Calculated properties

formula & case & theory & remark & result \\
\hline
diamond (carbon) & substitutional Ge paired with a single vacancy, charge state 0, total spin 1, approximate point group D3d & PBEsol on HSE06 geometries & - & total net spin on carbon atoms 1.97 electrons; total net spin on germanium atoms 0.03 electrons \\
the reaction Ru(C6H6)(chd)* → Ru(C6H6)* + chd* on Ru(10-15) precovered with 5.9 CO per nm² & 1.69 nm² cell, chd: 1,3-cyclohexadiene & harmonic transition-state theory on rev-vdW-DF2 & this method missed its lab check on clean surfaces' barriers; an adsorbate's ring lies on the surface, and has nearly left its metal; the barrier may be too high, as the path starts above the reactants' lowest state; DFT didn't follow the whole path; may be too fast, as any rise to the separated fragments isn't counted & log10 of the rate constant of the forward reaction in s⁻¹ at 200 °C -3.6; log10 of the rate constant of the forward reaction in s⁻¹ at 300 °C -0.7; log10 of the rate constant of the forward reaction in s⁻¹ at 400 °C 1.4 \\